Computed values

1. a-In–Ga–Zn–O with cation ratio In:Ga:Zn = 2:1:3, O atom (of those within 4 Å) whose 1s level changes most at an O vacancy (charge 0): r²SCAN with half a core hole (remark: such values missed their lab check; a learned potential made the glass; some sites may ionize in a larger cell; some sites include a lasting rearrangement of the glass) 1σ scatter of the O K-edge XAS center-of-gravity shift over 27 sites 0.19 eV, defect-induced shift of the O K-edge XANES centroid for the same atom (mean of the 3 sites with 2 In + 1 Ga coordination) -0.26 eV, defect-induced shift of the O K-edge XANES centroid for the same atom (mean of the 4 sites with 2 In + 2 Zn coordination) -0.06 eV, mean change in the first moment of the O K-edge absorption spectrum of each atom on introducing the defect, over the 5 O atoms bonded to 1 In, 1 Ga and 2 Zn -0.26 eV